## α-cristobalite SiO2(101) with 4.9 single silanols per nm², band of the Hf-O stretch of OH bonded to Hf (mixed with the bend of OH bonded to Hf; the 3rd highest in wavenumber of 3 such; 2 modes per cell) at the reacting site before the step Hf-O-H* + ZnEt2 → Hf-O-ZnEt* + C2H6 (earlier: HfCl4 binds at O-H and loses Cl as HCl, then H2O replaces the grafted group's Cl with OH, releasing HCl (three times)), 1.6 nm² cell
rev-vdW-DF2 results
remark: not checked against measurements
per-cell infrared absorption intensity for light polarized normal to the surface: 5.9 km/mol

## clean Al(111) surface, band of the Mo-C stretch of C bonded to Mo and O (one mode per cell) at the reacting site after the step Mo(CO)6 → Mo(CO)5* + CO*, cell area 1.1 nm²
rev-vdW-DF2 results
remark: not checked against measurements; the product may have lower forms
per-cell infrared absorption intensity for light polarized normal to the surface: 0.8 km/mol

## amorphous InGaZnO4 with a surface OH density of 6.9 nm⁻², band of the O-H stretch of OH bonded to Ga and In (one mode per cell) at the reacting site after the step O-H* + O-SiH2(NHtBu)* → (O)2SiH2* + tBuNH2 (earlier: SiH2(NHtBu)2 binds at O-H and loses NHtBu as tBuNH2), cell area 1.2 nm²
rev-vdW-DF2 results
remark: not checked against measurements; one small patch, and a learned potential made the glass; the product may have lower forms
per-cell infrared absorption intensity for light polarized normal to the surface: 4.1 km/mol

## β-Si3N4(0001) functionalized with NH2 at 6.0/nm² and NH at 6.0/nm², band of the wag of CH2 bonded to C and Ru (the higher in wavenumber of 2 such; one mode per cell) at the reacting site after the step Ru(dmbd)(CO)3 → Ru(dmbd)(CO)2* + CO (dmbd = 2,3-dimethylbutadiene), cell area 1.5 nm²
DFT-PBEsol results
remark: not checked against measurements; the product may have lower forms
per-cell infrared absorption intensity for light polarized normal to the surface: 0.0 km/mol

## clean Mo(110) surface, band of the rock of CH3 bonded to C (mixed with the bend of CH bonded to two C and N; the 4th highest in wavenumber of 8 such; 2 modes per cell) at the reacting site after the step SiH3(NiPr2) → SiH3* + NiPr2*, cell area 1.1 nm²
DFT-PBEsol results
remark: not checked against measurements; the product may have lower forms
per-cell infrared absorption intensity for light polarized normal to the surface: 0.2 km/mol

## clean, 2×1-reconstructed (001) face of silicon, band of the Ge-H stretch of GeH bonded to three Si (one mode per cell) at the reacting site after the step SiH3CH3(g) → SiH2CH3* + H* (at neighbouring atoms of two dimers in one row (bare Ge and bare Ge)), cell area 2.4 nm²
rev-vdW-DF2 results
remark: not checked against measurements; the product may have lower forms
per-cell infrared absorption intensity for light polarized normal to the surface: 19 km/mol

## OH-terminated wurtzite ZnO(0001) (5.6 bridging OH nm⁻²), band of the Hf-O stretch of O bonded to Hf and Zn (one mode per cell) at the reacting site after the step O-H* + HfCl4 → O-HfCl3* + HCl, cell area 1.1 nm²
rev-vdW-DF2 results
remark: not checked against measurements; the slab has an unscreened polarization field; the product may have lower forms
per-cell infrared absorption intensity for light polarized normal to the surface: 64 km/mol

## clean Ir(111) surface, band of the C-C stretch of CH bonded to two C and Ir (mixed with the bend of CH bonded to two C and Ir; skeletal bend at Ir bonded to two C and 9 Ir; the lower in wavenumber of 2 such; one mode per cell) at the reacting site before the step C5H5* + H* → CpH (earlier: CpH dissociates at a bond to H), cell area 1.0 nm²
r2SCAN+rVV10 results
remark: not checked against measurements
per-cell infrared absorption intensity for light polarized normal to the surface: 0.5 km/mol

## hydroxylated α-Al2O3(0001) with a bridging OH density of 15.3 nm⁻², band of the bend of OH bonded to three Al (the lower in wavenumber of 2 such; one mode per cell) at the reacting site after the step O-SiMe3* + AlMe3 → O-AlMe2* + SiMe4 (earlier: SiMe3(NMe2) binds at O-H and loses NMe2 as HNMe2), cell area 1.4 nm²
r2SCAN+rVV10 results
remark: not checked against measurements; the product may have lower forms; less sure, as it couples to atoms that were held
per-cell infrared absorption intensity for light polarized normal to the surface: 35 km/mol

## clean Ru(0001) surface, band of the torsion of CH3 bonded to two Ru (one mode per cell) at the reacting site after the step AlMe3 → AlMe2* + Me*, cell area 1.0 nm²
rev-vdW-DF2 results
remark: not checked against measurements; the product may have lower forms
per-cell infrared absorption intensity for light polarized normal to the surface: 0.0 km/mol

## bare W(110), band of the rock of CH3 bonded to N (the highest in wavenumber of 3 such; one mode per cell) at the reacting site after the step SiMe3(NMe2) → SiMe3* + NMe2*, 1.1 nm² cell
r2SCAN+rVV10 results
remark: not checked against measurements; the product may have lower forms
per-cell infrared absorption intensity for light polarized normal to the surface: 4.1 km/mol

## amorphous HfO2 with a surface OH density of 6.7 nm⁻², band of the Hf-O stretch of OH bonded to Hf (2 modes per cell), cell area 1.2 nm²
DFT-PBEsol results
remark: not checked against measurements; one small patch, and a learned potential made the glass; rough, from few k-points
I_IR per cell (in-plane, x + y): 210 km/mol

## bare Ag(111), band of the antisymmetric deformation of CH3 bonded to Si (mixed with the antisymmetric deformation of CH3 bonded to N; 6 modes per cell) at the reacting site after the step SiMe3(NMe2) → SiMe3* + NMe2*, 1.2 nm² cell
rev-vdW-DF2 results
remark: not checked against measurements; the product may have lower forms
per-cell infrared absorption intensity for light polarized normal to the surface: 2.7 km/mol

## Ge(100)-(2×1) with 0.5 ML OH and 0.5 ML H (one of each on every dimer, OH all on one side of the row), band of the Ge-O stretch of OH bonded to Ge (3 modes per cell) at the reacting site before the step O-H* + Hf(NEtMe)4 → O-Hf(NEtMe)3* + HNEtMe, cell area 1.3 nm²
DFT-PBEsol results
remark: not checked against measurements
per-cell infrared absorption intensity for light polarized normal to the surface: 71 km/mol